Relaxed structures from a DFT study of the reaction O-Ga(NMe2)2* + H2O → O-Ga(NMe2)(OH)* + HNMe2 (co-reactant's ligand exchange; following O-H* + Ga(NMe2)3 → O-Ga(NMe2)2* + HNMe2; the grafted Ga is bonded to two O of the surface) on hydroxylated bixbyite In2O3(111), with 3.4 bridging OH per nm²

They can include metastable forms and reference structures, such as a clean host or a free molecule. Learned potentials proposed many of the starting structures, and made any amorphous part.

A slab (C2GaH18In48NO79), relaxed in r2SCAN+rVV10 with the first 49 atoms held:
149
Lattice="14.3236 0 0 -7.1618 12.4046 0 0 0 27.5" pbc="T T F"
H 4.276 0.312 6.001
H 11.913 3.546 6
H 5.291 8.563 6
H 0.086 6.326 6.257
H -1.729 9.163 6.256
H 1.632 9.319 6.257
O 4.125 0.157 6.938
O 12.12 3.493 6.937
O 5.232 8.755 6.94
O -0.043 6.332 7.211
O 1.694 9.202 7.21
O -1.659 9.272 7.21
O 3.449 5.996 7.622
O -3.696 6.416 7.621
O 0.241 12.394 7.621
O 8.838 3.029 7.812
O 5.363 3.233 7.812
O 7.277 6.14 7.812
O 10.528 0.13 7.859
O 2.008 3.218 7.858
O 8.942 9.052 7.859
In -1.904 5.331 8.169
In 3.492 8.091 8.17
In -1.595 11.385 8.169
In 3.666 1.933 8.328
In 7.031 1.986 8.265
In 10.812 2.209 8.328
In 9.084 5.096 8.264
In 5.364 5.319 8.264
In 7 8.26 8.328
In -0.003 8.269 8.389
In 1.7 5.216 8.525
In -3.497 8.32 8.525
In 1.79 11.269 8.525
In 0.347 2.245 8.673
In -5.394 10.978 8.673
In 5.04 11.583 8.672
O 1.87 0.644 8.817
O 12.826 1.298 8.816
O 6.782 10.46 8.818
O -0.257 4.351 9.133
O 3.517 10.007 9.134
O -3.268 10.448 9.133
O 5.279 0.783 9.196
O 11.002 4.181 9.196
O 5.198 7.437 9.195
O -1.653 7.294 9.305
O 1.667 7.327 9.305
O -0.021 10.185 9.306
O 7.273 2.259 10.346
O 5.421 4.941 10.345
O 8.713 5.204 10.325
O 10.535 1.845 10.515
O 7.462 8.227 10.515
O 3.48 2.361 10.572
O 1.95 4.871 10.727
O -3.901 8.266 10.674
O 1.948 11.64 10.687
O 0.285 2.026 10.841
O -5.556 11.127 10.836
O 5.257 11.637 10.831
In 2.046 0.857 11.138
In 5.394 1.317 11.229
In 12.519 1.34 11.175
In 10.499 4.044 11.209
In 5.604 7.084 11.183
In 6.887 10.194 11.173
In -0.023 4.138 11.31
In -3.568 10.311 11.285
In 3.575 10.332 11.311
In 7.139 4.145 11.385
In 1.779 6.927 11.438
In -2.055 7.387 11.449
In 8.744 1.2 11.454
In 8.915 6.985 11.456
In 0.263 10.491 11.454
In 3.816 4.219 11.572
O -0.273 6.266 11.78
O 1.892 9.005 11.786
O -1.594 9.512 11.765
O -3.273 12.358 11.905
O -1.939 3.383 11.967
O 5.204 9.032 11.959
O 6.843 0.052 12.125
O 10.847 5.932 12.126
O 3.779 6.445 12.085
O 8.872 3.33 12.368
O 7.024 6.059 12.359
O 5.542 3.099 12.463
O 12.579 0.893 13.266
O 1.622 0.963 13.263
O 7.197 10.517 13.304
O 9.115 0.82 13.439
O -3.855 10.129 13.442
O 0.263 3.974 13.482
O 9.051 7.516 13.459
O 3.592 10.666 13.458
O 3.297 4.213 13.704
O -1.843 7.607 13.797
O 0.365 10.203 13.775
In -0.345 6.037 13.949
O 1.538 6.955 13.914
In 2.11 9.124 13.967
In -1.747 9.658 13.955
In -3.694 12.212 14.03
In 5.392 9.479 14.117
In 14.276 0.015 14.247
In -1.714 3.02 14.169
In 3.683 6.24 14.203
In 7.317 0.002 14.311
In 1.83 2.844 14.299
In -3.651 6.346 14.33
In 10.82 0.173 14.447
In 8.972 2.959 14.438
In 7.37 6.367 14.427
In 8.769 9.33 14.491
In 5.328 3.27 14.618
O 3.823 1.706 14.801
O -1.998 5.052 14.768
O 5.546 5.396 14.822
O 3.81 8.232 14.806
O -1.784 11.562 14.802
O 7.099 2.112 14.885
O 8.981 5.063 14.881
O 10.842 2.255 15.039
O 6.939 8.352 15.046
O -5.453 11.428 15.348
O -0.371 1.793 15.385
O 5.413 11.399 15.384
O -4.08 8.135 15.684
O 1.912 11.846 15.666
H 0.278 2.126 16.062
H -5.145 11.694 16.243
H 5.517 11.34 16.34
O 1.8 2.824 16.364
H -4.136 8.04 16.639
H 1.869 11.998 16.614
Ga 3.354 1.953 16.651
N 4.819 3.169 16.952
H 3.477 4.789 17.052
H 6.274 1.678 17.281
H -3.097 12.213 17.317
O 3.219 0.268 17.354
H 5.171 5.208 17.398
C 4.396 4.45 17.535
H 6.815 3.314 17.646
C 5.959 2.632 17.705
H 4.187 4.346 18.608
H 5.705 2.494 18.763

A slab (C2GaH18In48NO79), relaxed in r2SCAN+rVV10 with the first 49 atoms held:
149
Lattice="14.3236 0 0 -7.1618 12.4046 0 0 0 27.5" pbc="T T F"
H 4.276 0.312 6.001
H 11.913 3.546 6
H 5.291 8.563 6
H 0.086 6.326 6.257
H -1.729 9.163 6.256
H 1.632 9.319 6.257
O 4.125 0.157 6.938
O 12.12 3.493 6.937
O 5.232 8.755 6.94
O -0.043 6.332 7.211
O 1.694 9.202 7.21
O -1.659 9.272 7.21
O 3.449 5.996 7.621
O -3.697 6.417 7.621
O 0.241 12.394 7.621
O 8.838 3.029 7.812
O 5.363 3.233 7.812
O 7.277 6.14 7.812
O 10.528 0.131 7.859
O 2.008 3.218 7.858
O 8.942 9.053 7.859
In -1.904 5.331 8.169
In 3.492 8.091 8.17
In -1.595 11.385 8.169
In 3.666 1.933 8.328
In 7.031 1.986 8.265
In 10.812 2.209 8.328
In 9.084 5.096 8.264
In 5.364 5.319 8.264
In 7 8.26 8.328
In -0.003 8.269 8.389
In 1.7 5.216 8.525
In -3.497 8.32 8.525
In 1.79 11.269 8.525
In 0.347 2.245 8.673
In -5.394 10.978 8.673
In 5.04 11.583 8.672
O 1.87 0.644 8.817
O 12.826 1.298 8.816
O 6.782 10.46 8.818
O -0.257 4.351 9.133
O 3.517 10.007 9.134
O -3.268 10.448 9.133
O 5.279 0.783 9.196
O 11.002 4.181 9.196
O 5.197 7.437 9.195
O -1.653 7.294 9.305
O 1.667 7.327 9.305
O -0.021 10.185 9.306
O 7.272 2.262 10.346
O 5.422 4.939 10.346
O 8.711 5.204 10.327
O 10.534 1.844 10.515
O 7.462 8.226 10.516
O 3.481 2.361 10.568
O 1.95 4.871 10.726
O -3.903 8.268 10.674
O 1.952 11.638 10.687
O 0.284 2.028 10.841
O -5.556 11.129 10.837
O 5.259 11.638 10.832
In 2.046 0.86 11.138
In 5.395 1.314 11.228
In 12.519 1.341 11.176
In 10.495 4.044 11.208
In 5.603 7.083 11.184
In 6.89 10.194 11.174
In -0.027 4.142 11.306
In -3.57 10.314 11.287
In 3.578 10.332 11.311
In 7.135 4.142 11.391
In 1.78 6.925 11.438
In -2.057 7.389 11.449
In 8.742 1.199 11.452
In 8.914 6.985 11.457
In 0.266 10.489 11.453
In 3.816 4.216 11.57
O -0.273 6.271 11.777
O 1.897 9.003 11.784
O -1.595 9.514 11.761
O -3.276 12.362 11.91
O -1.944 3.383 11.965
O 5.207 9.032 11.96
O 6.852 0.053 12.115
O 10.845 5.932 12.126
O 3.78 6.441 12.086
O 8.87 3.329 12.369
O 7.022 6.058 12.362
O 5.538 3.088 12.472
O 12.585 0.898 13.271
O 1.626 0.973 13.264
O 7.2 10.52 13.308
O 9.115 0.824 13.439
O -3.861 10.133 13.443
O 0.254 3.984 13.469
O 9.048 7.515 13.461
O 3.597 10.668 13.459
O 3.304 4.199 13.7
O -1.845 7.609 13.795
O 0.371 10.199 13.771
In -0.346 6.042 13.947
O 1.541 6.95 13.912
In -1.747 9.66 13.949
In 2.114 9.121 13.965
In -3.693 12.217 14.038
In 5.394 9.481 14.117
In 14.283 0.02 14.248
In -1.718 3.026 14.164
In 3.682 6.233 14.204
In 7.32 0.003 14.306
In 1.813 2.857 14.296
In -3.654 6.345 14.33
In 10.82 0.175 14.447
In 8.966 2.958 14.439
In 7.366 6.365 14.43
In 8.77 9.331 14.493
In 5.309 3.256 14.632
O -2 5.055 14.769
O 5.543 5.388 14.825
O 3.813 8.229 14.804
O -1.776 11.573 14.753
O 3.784 1.692 14.877
O 7.092 2.113 14.887
O 8.978 5.062 14.882
O 10.841 2.257 15.039
O 6.939 8.354 15.05
O -0.352 1.813 15.38
O -5.445 11.443 15.357
O 5.421 11.407 15.386
O -4.086 8.131 15.681
O 1.918 11.841 15.661
H 0.275 2.178 16.061
H 5.519 11.341 16.342
H -5.161 11.726 16.255
O 1.776 2.973 16.356
H -4.099 8.066 16.64
H 1.868 11.983 16.611
Ga 3.288 2.032 16.687
N 4.804 3.186 16.979
H 3.541 4.865 17.095
H 6.169 1.613 17.3
O 3.059 0.372 17.435
H 5.257 5.209 17.408
H 6.819 3.221 17.629
C 4.452 4.486 17.563
C 5.927 2.591 17.713
H 2.717 0.402 18.332
H 4.26 4.395 18.64
H 5.687 2.482 18.779
